## rutile TiO2 (P42/mnm), Os on Ti's site, charge 0, spin 1, about D2h symmetry, nucleus: Ti with 6 O at 1.91 to 2.00 Å, 3.59 Å from the atom with the most spin, mean of 4 alike
PBEsol on HSE06 geometries results
remark: hardly checked against measurements for such a metal
A_iso(⁴⁷Ti): -0.21 MHz
⁴⁷Ti anisotropic hyperfine coupling b (A∥ = a + 2b): -0.39 MHz

## tetragonal SrTiO3 (I4/mcm), Hg on Ti's site, charge -1, spin 1/2, about C1 symmetry, nucleus: Ti with 6 O at 1.87 to 2.08 Å, 3.93 Å from the atom with the most spin
PBEsol on HSE06 geometries results
remark: this charge is never the stable one; some of the distortion may be the host's own
A_iso(⁴⁷Ti): -5.77 MHz
⁴⁷Ti anisotropic hyperfine coupling b (A∥ = a + 2b): -1.56 MHz
nuclear quadrupole coupling constant CQ of ⁴⁷Ti: -19.5 MHz
site spin magnetisation (Voronoi-cell integration): 0.015 electrons